Computed values

With r2SCAN, we obtain for HfRhSi (Pnma) (axes b < a < c) a lattice constant a of 6.487 Å, a lattice constant b of 3.899 Å and a lattice constant c of 7.410 Å.

With B2GP-PLYP-D3(BJ)//ωB97X-D3(BJ), we obtain for the gas-phase dissociation Al(allyl)Me2 → Al(allyl)Me + CH3 (remark: not checked against measurements) a bond dissociation energy at 0 K of 3.36 eV.